[transition-state theory on rev-vdW-DF2//r2SCAN+rVV10] bare W(110), tetrakis(dimethylamido)hafnium adsorbed on a full inhibitor layer of acetone (bound by acetone → C3H5O* + ½ H2; 4.7 per nm²), 1.48 nm² cell, gas at 10 Pa (remark: not checked against measurements; with estimated vibrations): log10 of the fractional coverage of physisorbed or chemisorbed intact molecules in equilibrium with the gas at 250 °C, not counting reactions = -9.8
[transition-state theory on rev-vdW-DF2//r2SCAN+rVV10] a-HfO2 (6.7 OH/nm²), SiH3Cl adsorbed, 1.19 nm² cell, gas at 10 Pa (remark: not checked against measurements; one patch of a glass that a learned potential made): log10 of the fractional coverage of physisorbed or chemisorbed intact molecules in equilibrium with the gas at 250 °C, not counting reactions = -8.7
[transition-state theory on r2SCAN+rVV10] amorphous MoO3 with 4.1 OH per nm² (a model of molybdenum's native oxide), HfCl4 adsorbed on a full inhibitor layer of ethanol (bound by EtOH + OH* → C2H5O* + H2O; 3.4 per nm²), less one molecule per cell,, 1.46 nm² cell, gas at 10 Pa (remark: not checked against measurements; one patch of a glass that a learned potential made; with estimated vibrations): log10 of the fractional coverage of physisorbed or chemisorbed intact molecules in equilibrium with the gas at 250 °C, not counting reactions = 0.0
[transition-state theory on rev-vdW-DF2//r2SCAN+rVV10] hydroxylated rutile SnO2(110) carrying 4.7 terminal OH per nm² and 4.7 bridging OH per nm², MoCl5 adsorbed on a full inhibitor layer of (dimethylamino)trimethylsilane (bound by SiMe3(NMe2) + H* → SiC3H9* + C2H7N; 2.3 per nm²), 1.29 nm² cell, gas at 10 Pa (remark: not checked against measurements; sensitive to the slab's thickness; with estimated vibrations): log10 of the fractional coverage of physisorbed or chemisorbed intact molecules in equilibrium with the gas at 400 °C, not counting reactions = -11.0
[transition-state theory on ωB97M-V//r2SCAN+rVV10] a-Si3N4 slab terminated by NH2 (4.3 nm⁻²) and NH (4.3 nm⁻²), tetrakis(dimethylamido)hafnium adsorbed on a full inhibitor layer of pinacolborane (bound by HBpin + H* → BC6H12O2* + H2; 1.7 per nm²), less one molecule per cell,, 1.16 nm² cell, gas at 10 Pa (remark: not checked against measurements; crowded by its periodic images; one patch of a glass that a learned potential made; the slab has a lower form; with estimated vibrations): log10 of the fractional coverage of physisorbed or chemisorbed intact molecules in equilibrium with the gas at 250 °C, not counting reactions = -6.3
[transition-state theory on HSE06-D3(BJ)//r2SCAN+rVV10] a-Al2O3 (7.2 OH/nm²), WOCl4 adsorbed on a full inhibitor layer of (dimethylamino)trimethylsilane (bound by SiMe3(NMe2) + H* → SiC3H9* + C2H7N; 2.7 per nm²), less one molecule per cell,, 1.11 nm² cell, gas at 10 Pa (remark: not checked against measurements; one patch of a glass that a learned potential made; the adsorbed precursor has a lower state, perhaps behind a barrier; the slab has a lower form; with estimated vibrations): log10 of the fractional coverage of physisorbed or chemisorbed intact molecules in equilibrium with the gas at 400 °C, not counting reactions = -2.3
[transition-state theory on optB88-vdW//r2SCAN+rVV10] model native oxide of W: a-WO3, 4.1 OH nm⁻², MoO2Cl2 adsorbed on a full inhibitor layer of 3-hexyne (bound by hexyne + H* → C6H11*; 2.7 per nm²), less one molecule per cell,, 1.46 nm² cell, gas at 10 Pa (remark: not checked against measurements; one patch of a glass that a learned potential made; with estimated vibrations): log10 of the fractional coverage of physisorbed or chemisorbed intact molecules in equilibrium with the gas at 400 °C, not counting reactions = -8.0
[transition-state theory on rev-vdW-DF2//r2SCAN+rVV10] bare TiN(100) surface, bis(ethylcyclopentadienyl)ruthenium adsorbed on a full inhibitor layer of 2,2,6,6-tetramethyl-3,5-heptanedione (enol) (bound by Hthd → C11H19O2* + ½ H2; 1.7 per nm²), 1.78 nm² cell, gas at 10 Pa (remark: not checked against measurements; its electronic state is in doubt; with estimated vibrations): log10 of the fractional coverage of physisorbed or chemisorbed intact molecules in equilibrium with the gas at 250 °C, not counting reactions = -9.2